Computed values

* Pm-3m AuZn(100) on F-43m CdS(110): r2SCAN+rVV10 with HSE06 band edges (remark: this method failed a lab check: a barrier's change between two metals on one substrate) n-type Schottky barrier height 0.33 eV, p-type Schottky barrier height 1.78 eV
* interface between ruthenium(0001) and aluminum fluoride (10−10): r2SCAN+rVV10 with HSE06 band edges n-type Schottky barrier height 2.68 eV